[DFT-PBEsol] MoS2, nanosheet, +1% uniaxial strain along the shortest lattice vector, other dimensions fixed: conduction-band effective mass = 0.43 mₑ